According to r2SCAN meta-GGA, an O atom (bonded to 2 In, 1 Ga and 1 Zn; 3.26 Å from the defect) at interstitial H (charge -1; as a hydroxyl; nearest metals Zn at 2.3 Å, Zn at 2.6 Å, In at 2.7 Å, In at 2.9 Å and In at 2.9 Å) in non-crystalline In–Ga–Zn oxide with [In]:[Ga]:[Zn] = 5:1:6 (remark: such values missed their lab check; a learned potential made the glass; it may ionize in a larger cell; metals trap two of the electrons, and in HSE06 such forms are almost never as stable as charge +1; includes a lasting rearrangement of the glass) has a quadrupole coupling C_Q of ¹⁷O of -3.07 MHz and a field-gradient asymmetry η of 0.27.